Simulation summary

| crystal | space group | system | functional | remark | strain energy per atom [meV per atom] |
|---|---|---|---|---|---|
| orthorhombic intermetallic PdAuSn8 | C222 | -1.6% biaxial strain in the (010) plane | rSCAN | doubtful | 3.186 |